DFT results

[harmonic transition-state theory on rev-vdW-DF2] the reaction RhCl(PF3)* → Rh(PF3)* + Cl* on Rh(100) (remark: this method missed its lab check on barriers): log10(k_f/s⁻¹) at 200 °C = 11.4, log10(k_f/s⁻¹) at 300 °C = 11.5, log10(k_f/s⁻¹) at 400 °C = 11.6